Calculated properties

Task: estimate the ωB97M-V//ωB97X-D3(BJ) result for the gas-phase ion-pair formation e⁻ + Te(OH) → Te⁺ + OH⁻ + e⁻ (remark: not checked against measurements).
Answer: reaction threshold energy from thermochemistry at 0 K 9.90 eV

Task: estimate the HSE06//r2SCAN+rVV10 result for the reaction 1/2 H2(g) → H(surface) on initially bare InP(110), after adsorbing 5.4 H per nm² (1.47 nm² cell) (remark: r2SCAN+rVV10 missed its lab check on metals).
Answer: coverage-averaged reaction energy, 0 → this coverage -0.21 eV and incremental reaction energy, averaged from 4.1 per nm² up to this coverage -0.23 eV

Task: estimate the r2SCAN+rVV10 result for the reaction Al-O + NH3 → Al-NH2 + H-O of one molecule with one Al-O bond in amorphous Zr2Al2O7 (at one 1.85 Å bond picked as typical, with the attacked Al bonded to 6 O, and the leaving O to 2 Al and 1 Zr at angles of 111° and 114° to the bond, with the molecule beside it, before it reacts) (remark: a learned potential made the glass; other bonds change too).
Answer: leaving-group distance d(Al–O_lg) at the attacked Al 1.92 Å, distance between the attacked Al and the N of the molecule 1.93 Å, distance between the attacking molecule's nitrogen and the transferring hydrogen 1.04 Å and distance d(O–H) between the leaving and transferred atoms 1.75 Å

Task: estimate the DFT-r2SCAN result for a nitrogen–silicon divacancy (Va$_{\mathrm{N}}$–Va$_{\mathrm{Si}}$) in sinoite (Si$_{2}$N$_{2}$O) (lowest formation energy configuration for each q) (remark: not checked against measurements).
Answer: relaxation volume ΔV$_{rel}$ of the +1 charge state, Fermi energy at the valence band edge -17.3 Å³ and ΔV$_{rel}$ (q = +1, E$_{F}$ = E$_{C}$) -6.7 Å³

Task: estimate the DFT-r2SCAN result for an O vacancy with added 2 H near the interface of SiO2 on the polar faces of 4H-SiC (0.9 Å into a-SiO$_{2}$ from interface 1, SiO$_{2}$/4H-SiC(0001) (Si face)) (remark: one site in one model; the passivant doesn't stay bonded at the defect; the same calculation in HSE06 missed its lab check).
Answer: +2/0 trap level above the valence band edge of 4H-SiC 0.66 eV

Q: What does rev-vdW-DF2 with HSE06 band edges give for interstitial C in α-quartz SiO$_{2}$ (atoms exchanged with reservoirs of the pure elements) (remark: a lower state may be missing; not checked against measurements)?
A: The E$_{form}$ (E$_{F}$ at midgap) is 4.49 eV and the energetically most favorable charge state, Fermi level halfway between VBM and CBM is 0.00 e.

Q: What does ωB97X-D3(BJ) give for the product complex of the gas-phase ligand exchange MoOCl3 + AlH3 → MoH(O)Cl2 + AlH2Cl (doublet)?
A: The scissile Mo–Cl bond distance is 4.30 Å, the MBO of the Mo–Cl bond that breaks in the reaction is 0.00, the scissile Al–H bond distance is 3.62 Å, the MBO of the Al–H bond that breaks in the reaction is 0.00, the Mo–H separation for the bond created by the reaction is 1.68 Å and the MBO of the Mo–H bond that forms in the reaction is 0.94.

Task: estimate the RPBE//rev-vdW-DF2 result for the reaction SiBr2N(CH3)2* → N(CH3)2* + SiBr2* on Si-terminated C54-TiSi2(111) (remark: not checked against measurements).
Answer: reaction energy for separately adsorbed reactants and products 0.32 eV

Q: What does rev-vdW-DF2 give for the reaction HI* + O* → OH* + I* on Rh(111)?
A: The I–H distance in the transition state, breaking bond is 1.71 Å, the d$_{TS}$(H-O), forming bond is 1.87 Å, the abs(ν$_{imag}$) at the TS, rigid slab is 205 1/cm, the net atomic Bader charges summed over the adsorbate in the transition state is -0.53 e and the zero-point energy correction to the forward activation energy is -0.03 eV.

Task: estimate the DFT-HSE06 result for wurtzite AlN co-doped with Be on 2.08% of cation sites and O on 2.08% of anion sites (single-domain, fully relaxed Al$_{47}$BeN$_{47}$O supercell, one special quasi-random structure) (remark: not checked against measurements).
Answer: elastic stiffness coefficient c11 (Voigt notation) 399 GPa, elastic stiffness coefficient c12 (Voigt notation) 138 GPa, elastic stiffness coefficient c13 (Voigt notation) 108 GPa, elastic stiffness coefficient c33 (Voigt notation) 378 GPa and elastic stiffness coefficient c44 (Voigt notation) 122 GPa

Task: estimate the DD-PBE0 result for amorphous indium gallium oxide (In:Ga = 2:1) with self-trapped holes forming a peroxide defect of charge +2 (localized within a few Å of an O site at the valence band maximum, originally coordinated by one Ga (1.81 Å) and two In (2.08, 2.14 Å), Fermi level at the CBM, referenced to the defect-free film) (remark: a learned potential made the glass; not checked against measurements, and a related check on crystals missed; one site in one model).
Answer: E$_{form}$, charge state +2 2.94 eV

Q: What does harmonic transition-state theory on RPBE//rev-vdW-DF2 give for the reaction Mo(PhEt)2* → Mo(PhEt)* + PhEt* on Mo(110) precovered with 4.6 H per nm² (1.75 nm² cell, PhEt: ethylbenzene) (remark: the path may rise further; only an estimate, as no saddle converged; may be too fast, as any rise to the separated fragments isn't counted; the reactant is unbound in this method, so this means little)?
A: The decadic logarithm of the forward rate coefficient in s⁻¹ at 200 °C is 1.8, the decadic logarithm of the forward rate coefficient in s⁻¹ at 300 °C is 3.6 and the decadic logarithm of the forward rate coefficient in s⁻¹ at 400 °C is 4.8.

Q: What does DFT-r2SCAN give for Mo self-diffusion along the coincidence interface of Mo(110) with N-terminated WC-type TaN(0001) (15:14 coincidence cell, rotation angle 0.4°, TaN strained by 1.4% and -0.7%) (remark: this method missed its lab check; an idealized interface)?
A: The Q ∥ [$\bar{1}$11] (incl. any defect formation) is 4.25 eV and the Q ∥ [1$\bar{1}$2] (incl. any defect formation) is 3.42 eV.

Q: What does HSE06 on r2SCAN geometries give for a Ga atom (neighbours O at 1.85, 1.86 and 1.92 Å; nearest metal Ga at 3.12 Å; 1.73 Å from the defect) with the most spin in its sphere at an O vacancy (charge +1; the missing O was bonded to 1 Ga and 2 Zn; nearest metals Ga at 1.7 Å, Zn at 1.9 Å, Zn at 2.3 Å, Zn at 3.3 Å and Zn at 3.6 Å) in amorphous Ga-Zn oxide (Ga:Zn = 1:5) (remark: not checked against measurements; a learned potential made the glass; the structure isn't a minimum in HSE06; this method's Ga and In couplings were 30 to 70% too small in two measured radicals; the isotropic part lacks core polarization; this form is never the stable one in HSE06)?
A: The isotropic hyperfine parameter for ⁶⁹Ga is 1802 MHz, the smallest-magnitude ⁶⁹Ga A-tensor principal value is 1730 MHz, the principal value of A(⁶⁹Ga) with the second-largest magnitude is 1731 MHz and the ⁶⁹Ga hyperfine tensor eigenvalue of greatest magnitude is 1945 MHz.

Q: What does LAK on r2SCAN geometries give for a Ga atom (bonded to 4 O; 2.59 Å from the defect) at interstitial H (charge -1; as a hydroxyl; nearest metals Zn at 2.6 Å, Zn at 2.6 Å, Ga at 2.6 Å, Ga at 2.6 Å and In at 2.9 Å) in amorphous In-Ga-Zn oxide (In:Ga:Zn = 1:1:2) (remark: such values missed their lab check; a learned potential made the glass; metals trap two of the electrons, and in HSE06 such forms are almost never as stable as charge +1; includes a lasting rearrangement of the glass)?
A: The ⁷¹Ga QCC (C_Q) is 18.3 MHz.

Task: estimate the RPBE result for a 4-atom Mo cluster on bare RuAl(110) (unreacted with the surface) (remark: the same calculation in r2SCAN+rVV10 missed its lab check).
Answer: energy of the heaped or upright form less the flat-lying form 1.52 eV